Computed values

1. interstitial H near the SiO2/Si0.5Ge0.5(001) interface, with Si0.5Ge0.5 strained to match Si, amorphous SiO2 layer, 0.6 Å away from interface 1, bonded to 1 silicon atom(s) when the charge is +1 and 1 when it is -1: r²SCAN (remark: one site in one model; shallow levels aren't counted; includes a wider rearrangement of the stack; its rebonding leaves an atom further out short of a bond) preferred charge state in the p-type limit (Fermi level at the Si0.5Ge0.5 VBM) 1 e, stable charge state for the Fermi level at the Si0.5Ge0.5 conduction band minimum 0.00 e